We ran DFT (PBEsol) on BaMg2As2O8 (R-3) and found that its elastic Debye temperature is 433.3 K.

We ran DFT (PBEsol) on Cd$_{2}$Mg$_{2}$S$_{3}$Se (R3m) and found that its elastic Debye temperature is 243.9 K.